* Si: the Si(001) surface with 2 N, 1 O and 1 H added, and 1 Si removed, structure b2fb27: r2SCAN meta-GGA ΔE vs. initial structure -2.01 eV
* HfO2: polar orthorhombic HfO2 with 1 F, 1 Si and 1 H added, and 1 Hf removed, in charge state +2, structure e9a0df: r2SCAN meta-GGA ΔE vs. initial structure -0.88 eV